Simulation summary

* c-silicon, interstitial titanium atom (Ti_i), charge state +1, 3 unpaired electrons: hybrid DFT (HSE06) interatomic separation r(Ti-Si) for the 4 Si atoms closest to Ti 2.47 Å, Ti–Si stretching force constant for the 4 nearest Si neighbors 5.6 eV/Å², Ti–Si distance (5th to 10th nearest Si atoms) 2.76 Å, bond-stretching force constant k between Ti and its 5th through 10th closest Si atoms 2.7 eV/Å²